compound & theory & shortest interatomic distance to Re at the top of the lowest hopping barrier [Å] & height above the topmost atom of the clean surface at the saddle point of the lowest-barrier hop [Å] & Bader charge at the saddle point of the lowest-barrier hop [e] & absolute Hirshfeld spin moment of the adatom at the saddle point of the easiest hop [μ_B] \\
\hline
isolated Hf adatom on Re(0001) & r2SCAN+rVV10 & 2.50 & 2.03 & 1.01 & 0.00 \\